DFT results

SOGGA predicts that the (100) HfNiGe2 surface (P4/nmm) (3.8-Å-thick slab) (remark: doubtful) has a density of states within about 0.2 eV of the Fermi energy of 0.837 states/eV per atom.